First-principles data

DD-PBE0 on HSE06 geometries gives zirconium-site lanthanum in monoclinic O₂Zr [P2₁/c] (charge 0, spin 1/2, about C1 symmetry, nucleus: Zr with 7 O at 2.01 to 2.34 Å, 2.12 Å from the atom with the most spin) (remark: a lower, rearranged state exists; the isotropic part lacks core polarization) a ⁹¹Zr dipolar hyperfine term T (A∥ = a_iso + 2T) of -1.12 MHz.